First-principles data

| Compound | Space group | Case | Method | Remark | Result |
|---|---|---|---|---|---|
| beta-Ga2O3 | C2/m | P on O's site, on the O site with 3 Ga neighbours at a mean 1.87 Å, net spin 1 μB at charge +2 and 0 μB at charge +1, in a metastable form at charge +2 | hybrid DFT (HSE06) | one charge is never the lowest (negative U) | charge-state transition level (2+/+) referenced to the VBM 1.07 eV; charge-state transition level (2+/+) under the CBM 3.14 eV |
| wurtzite ZnO | - | Si-H pair (Si_Zn–H_i), net spin 1 μB at charge +2 and 0 μB at charge +1 | HISS | one charge is never the lowest (negative U); the pair isn't bound at some charges; this method missed its lab check | charge-state transition level (2+/+) referenced to the VBM 1.65 eV; charge-state transition level (2+/+) under the CBM 1.82 eV |
| ZrHfO4 | P21 | Ag interstitial defect (Ag_i), an ordered alloy | G₀W₀@r2SCAN + r2SCAN relaxation energies | a lower state may be missing; less sure for a partly filled d or f shell; the carriers may be the host's own; the host's gap may be too narrow; not converged with the cell's size; not checked against measurements | charge-state transition level (3+/2+) referenced to the VBM 0.77 eV; charge-state transition level (2+/+) referenced to the VBM 1.22 eV |
| one Sn interstitial in hydrogenated amorphous silicon carbide, a-SiC:H, at 42% H | - | mean over cells' lowest sites | r2SCAN+rVV10 on r2SCAN geometries | not checked against measurements; the glass is a bond-switching model; inside a band | charge-state transition level (2+/+) referenced to the VBM -0.11 eV |
| wurtzite AlN | P63mc | Mg-vacancy pair (MgAl–VAl), net spin 2 μB at charge -2 and 1 μB at charge -3 | hybrid DFT (HSE06) | the pair isn't bound at some charges | charge-state transition level (2-/3-) referenced to the VBM 2.88 eV; charge-state transition level (2-/3-) under the CBM 2.71 eV |
| amorphous HfO2 with one added Ti atom | - | mean over cells' lowest sites | PBEsol on r2SCAN geometries | not checked against measurements; a learned potential made the glass; an electronic state is unsure; charge or spin leaves the guest in some cells; this method may prefer other sites | charge-state transition level (2+/+) referenced to the VBM 2.89 eV |
| monoclinic HfO2 | P21/c | Sn-H pair (Sn_Hf–H_i), net spin 1 μB at charge 0 and 0 μB at charge -1, in a metastable form at charge -1 | DD-r2SCAN | one charge is never the lowest (negative U) | acceptor ionization energy (0/-) 4.60 eV; charge-state transition level (0/-) under the CBM 1.98 eV |
| sapphire (Al2O3) | - | Ga-H pair (Ga_Al–H_i), net spin 0 μB at charge +1 and 1 μB at charge 0, in a metastable form at charge 0 | DFT (r2SCAN) | one charge is never the lowest (negative U); this method missed its lab check | charge-state transition level (+/0) referenced to the VBM 6.09 eV; donor ionization energy (+/0) 1.06 eV |
| zinc blende AlP | F-43m | Rh at the Al position (RhAl) | DD-RSH-CAM | less sure for a partly filled d or f shell; a charge may not be stable | charge-state transition level (2+/+) referenced to the VBM 0.13 eV; charge-state transition level (2+/+) under the CBM 2.36 eV |
| wurtzite GaN | P63mc | Zn-vacancy pair (ZnGa–VN), net spin 0 μB at charge +2 and 1 μB at charge +1 | DFT (r2SCAN) | one charge is never the lowest (negative U); this method missed its lab check | charge-state transition level (2+/+) referenced to the VBM 0.38 eV; charge-state transition level (2+/+) under the CBM 1.98 eV |
| Zn7MgSe8 | F-43m | Ru at the Zn position (RuZn), an ordered alloy, on the 4b site with 4 Se neighbours at a mean 2.47 Å | DD-RSH-CAM | less sure for a partly filled d or f shell; a charge may not be stable | charge-state transition level (2+/+) referenced to the VBM 0.53 eV; charge-state transition level (2+/+) under the CBM 2.67 eV; charge-state transition level (+/0) referenced to the VBM 0.65 eV; donor ionization energy (+/0) 2.55 eV |
| cubic Y2O3 | Ia-3 | B interstitial defect (B_i) | hybrid DFT (HSE06) | a lower state may be missing; a charge may not be stable; the host's gap may be too narrow; this method missed its lab check | acceptor ionization energy (0/-) 4.94 eV; charge-state transition level (0/-) under the CBM 0.71 eV; charge-state transition level (-/2-) referenced to the VBM 5.04 eV; charge-state transition level (-/2-) under the CBM 0.61 eV |